Simulation summary

r2SCAN gives Ag6ScY2 (C2/m) an interband ε2 (3 eV) of 10 and an interband ε2 (5 eV) of 6.5.